First-principles data

At the r2SCAN+rVV10 level, H$_2$O adsorbed on amorphous Si$_3$N$_4$ with 4.3 F and 4.3 NH per nm² (undissociated, 0.86 molecules/nm²) (remark: one small patch, and a learned potential made the glass; the surface is metastable, as it has a lower form; at best metastable, as a reacted form is lower in r2SCAN+rVV10) shows a net Bader charge on the adsorbate of 0.00 e and a vacuum level shift on adsorption of 0.15 eV. According to r2SCAN+rVV10, HF/a-SiO$_2$ with 4.1 surface OH groups per nm² (undissociated, 0.69 molecules/nm²) (remark: one small patch, and a learned potential made the glass; the surface is metastable, as it has a lower form) has a net Bader charge on the adsorbate of -0.03 e and a vacuum level shift on adsorption of 0.10 eV. At the r2SCAN+rVV10 level, hexafluorobutadiene adsorbed on bare bixbyite In2O3(111) (undissociated, 0.56 molecules/nm²) (remark: electrons probably enter the slab's conduction band, so it's sensitive to the cell and method; a lower structure may have been missed; a bond of the surface opens) shows a net Bader charge on the adsorbate of 1.00 e and a vacuum level shift on adsorption of -0.22 eV. According to rev-vdW-DF2, the BHCl adsorbate on Rh(211) (remark: some starts fell apart, so it may be short-lived) has a net Bader charge on the adsorbate of -0.04 e, a work function change on adsorption (one adsorbate per 1.07 nm²) of -0.16 eV and a highest harmonic wavenumber of the adsorbate of 1729 cm-1. According to rev-vdW-DF2, CoH(PF$_3$)$_4$_ad on the mixed Co–Si termination of CoSi(100) already covered by Si adatoms at an areal density of 12.8 nm⁻² (surface cell area 1.56 nm²) has a net Bader charge on the adsorbate of -0.24 e, a work function change on adsorption of 0.17 eV and a highest harmonic wavenumber of the adsorbate of 1513 cm-1. At the rev-vdW-DF2 level, Al(CH$_3$)$_2$ adsorbed on the Al/Ir-terminated IrAl(110) surface shows a net Bader charge on the adsorbate of 1.03 e, a work function change on adsorption (one adsorbate per 1.02 nm²) of -0.58 eV and a highest harmonic wavenumber of the adsorbate of 3024 cm-1. According to r2SCAN+rVV10, HfI4 adsorbed on bare α-Al2O3(0001) (coverage 0.73 per nm², intact) (remark: at best metastable, as a reacted form is lower in r2SCAN+rVV10) has a net Bader charge on the adsorbate of -0.21 e and a vacuum level shift on adsorption of 0.52 eV. According to r2SCAN+rVV10, 1,3-dimethylimidazol-2-ylidene adsorbed on hydroxylated monoclinic HfO2(-111), with 2.3 terminal OH and 2.3 bridging OH per nm² (undissociated, 0.76 molecules/nm²) has a net Bader charge on the adsorbate of 0.12 e and a vacuum level shift on adsorption of -1.14 eV. At the rev-vdW-DF2 level, Ni(CH3CH(CH2)CH3)(tmeda)Cl adsorbed on Al/Ni-terminated NiAl(110) (tmeda: tetramethylethylenediamine) shows a net Bader charge on the adsorbate of -0.09 e, a work function change on adsorption (one adsorbate per 1.64 nm²) of -1.51 eV and a highest harmonic wavenumber of the adsorbate of 3063 cm-1. At the rev-vdW-DF2 level, cyclo[C(CH(CH$_2$)(CH$_3$))CHCC(CH$_3$)(O)CHCH] adsorbate on the (10$\bar{1}$5) surface of ruthenium shows a net Bader charge on the adsorbate of -1.29 e, a work function change on adsorption (one adsorbate per 1.69 nm²) of -0.48 eV and a highest harmonic wavenumber of the adsorbate of 3018 cm-1. According to r2SCAN+rVV10, Hf(MeCp)2Me(OMe) adsorbed on hydroxylated monoclinic ZrO2(-111), with 4.5 bridging OH per nm² (undissociated, 0.75 molecules/nm²) has a net Bader charge on the adsorbate of 0.02 e and a vacuum level shift on adsorption of -0.42 eV. At the r2SCAN+rVV10 level, H$_2$O/Re(0001), clean surface (undissociated, 0.95 molecules/nm²) shows a net Bader charge on the adsorbate of 0.02 e and a work function change on adsorption of -0.52 eV. According to rev-vdW-DF2, CNH adspecies on the Si termination of TaSi$_2$(10$\bar{1}$2) has a net Bader charge on the adsorbate of -2.20 e, a work function change on adsorption (one adsorbate per 1.53 nm²) of -0.20 eV and a highest harmonic wavenumber of the adsorbate of 3332 cm-1. At the r2SCAN+rVV10 level, NH$_2$/Pt(111), clean surface (undissociated, 0.94 molecules/nm²) (remark: the program warned about an electronic state) shows a net Bader charge on the adsorbate of -0.14 e, a work function change on adsorption of -0.61 eV and a magnitude of the adsorbate's Hirshfeld spin moment of 0.00 μB. At the r2SCAN+rVV10 level, SiMe4 adsorbed on hydroxylated bixbyite Y2O3(111), with 3.1 bridging OH per nm² (undissociated, 0.52 molecules/nm²) shows a net Bader charge on the adsorbate of -0.04 e and a vacuum level shift on adsorption of -0.04 eV. According to r2SCAN+rVV10, phenol adsorbed on bare TiN(100) (coverage 0.86 per nm², intact) has a net Bader charge on the adsorbate of -0.08 e and a work function change on adsorption of -0.15 eV. According to rev-vdW-DF2, Mo((CH3)3CN)(NH) adsorbed on Mo/N-terminated β-Mo2N(001) (remark: the program warned about an electronic state) has a net Bader charge on the adsorbate of -0.82 e, a work function change on adsorption (one adsorbate per 1.08 nm²) of -0.59 eV and a highest harmonic wavenumber of the adsorbate of 3432 cm-1. At the rev-vdW-DF2 level, incoming F atom adsorbed on Ir(211) with 16.4 B per nm² already on the surface (surface cell area 1.09 nm²) shows a net Bader charge on the adsorbate of -0.83 e, a work function change on adsorption of 0.01 eV and a highest harmonic wavenumber of the adsorbate of 708 cm-1. At the rev-vdW-DF2 level, Ni(cyclo[CCHCHCHCH]) adsorbed on Ni/Si-terminated NiSi(111) shows a net Bader charge on the adsorbate of -0.84 e, a work function change on adsorption (one adsorbate per 1.16 nm²) of -0.53 eV and a highest harmonic wavenumber of the adsorbate of 3149 cm-1. According to rev-vdW-DF2, BN adspecies on the Al termination of Al$_3$Ta(110) has a net Bader charge on the adsorbate of -1.89 e, a work function change on adsorption (one adsorbate per 1.4 nm²) of 0.17 eV and a highest harmonic wavenumber of the adsorbate of 1355 cm-1. At the r2SCAN+rVV10 level, Mo(NMe2)4 adsorbed on Mo(110), with half a layer of O in threefold hollows (2×1) (undissociated, 0.89 molecules/nm²) shows a net Bader charge on the adsorbate of 0.54 e, a work function change on adsorption of -2.15 eV and a magnitude of the adsorbate's Hirshfeld spin moment of 1.27 μB. At the rev-vdW-DF2 level, the Al(CH$_3$)$_3$Cl adsorbate on W(110) (remark: a bond is so stretched that an adsorbate may be little more than its pieces; some starts fell apart, so it may be short-lived) shows a net Bader charge on the adsorbate of -0.76 e, a work function change on adsorption (one adsorbate per 1.14 nm²) of -0.57 eV and a highest harmonic wavenumber of the adsorbate of 3012 cm-1. According to rev-vdW-DF2, SiH$_2$F adspecies on the Si termination of NbSi$_2$(10$\bar{1}$2) has a net Bader charge on the adsorbate of -0.27 e, a work function change on adsorption (one adsorbate per 1.53 nm²) of -0.03 eV and a highest harmonic wavenumber of the adsorbate of 2174 cm-1. At the r2SCAN+rVV10 level, Si2H6 adsorbed on hydroxylated hexagonal La2O3(0001), with 10.0 OH per nm² (coverage 0.83 per nm², intact) (remark: one of several forms of this termination; the surface is metastable, as it has a lower form; some Bader basins are ill defined) shows a net Bader charge on the adsorbate of -0.02 e. At the r2SCAN+rVV10 level, MoOCl$_4$ on an isolated monolayer of MoS$_2$ (undissociated, 0.72 molecules/nm²) (remark: the gap nearly closes, so it's sensitive to the cell and method) shows a net Bader charge on the adsorbate of -0.03 e and a vacuum level shift on adsorption of 0.10 eV. According to rev-vdW-DF2, SiHI$_2$* on Si-terminated t-WSi$_2$(112) (remark: some starts fell apart, so it may be short-lived) has a net Bader charge on the adsorbate of -0.18 e, a work function change on adsorption (one adsorbate per 1.24 nm²) of 0.16 eV and a highest harmonic wavenumber of the adsorbate of 2122 cm-1. According to r2SCAN+rVV10, TaCl$_5$ on clean Ge(100)-p(2×2) with buckled dimers (undissociated, 0.78 molecules/nm²) has a net Bader charge on the adsorbate of -0.37 e and a vacuum level shift on adsorption of 0.29 eV. At the r2SCAN+rVV10 level, atomic F adsorbed on Si0.5Ge0.5(100)-(2×1), with one H on each dimer atom (coverage 0.82 per nm²) (remark: one random arrangement of the alloy; a bond of the surface opens) shows a net Bader charge on the adsorbate of -0.89 e, a vacuum level shift on adsorption of 0.08 eV and a magnitude of the adsorbate's Hirshfeld spin moment of 0.00 μB. According to r2SCAN+rVV10, hydroxylated anatase TiO$_2$(001) (4.7 terminal OH per nm²) with adsorbed NH$_2$ (undissociated, 0.78 molecules/nm²) (remark: the real surface's reconstruction is left out) has a net Bader charge on the adsorbate of 0.07 e, a vacuum level shift on adsorption of -0.45 eV and a magnitude of the adsorbate's Hirshfeld spin moment of 0.91 μB. According to rev-vdW-DF2, CH$_2$CCH adsorbed on the Al-terminated θ-CuAl$_2$(001) surface has a net Bader charge on the adsorbate of -2.29 e, a work function change on adsorption (one adsorbate per 1.46 nm²) of -0.03 eV and a highest harmonic wavenumber of the adsorbate of 2999 cm-1. According to rev-vdW-DF2, SiCl adsorbed on the Si/Ti-terminated Ti$_5$Si$_3$(0001) surface (remark: the program warned about an electronic state) has a net Bader charge on the adsorbate of -0.76 e, a work function change on adsorption (one adsorbate per 1.44 nm²) of 0.06 eV and a highest harmonic wavenumber of the adsorbate of 447 cm-1. At the r2SCAN+rVV10 level, NMe3 adsorbed on bare monoclinic WO3(001) (undissociated, 0.92 molecules/nm²) shows a net Bader charge on the adsorbate of 0.14 e and a vacuum level shift on adsorption of -0.68 eV.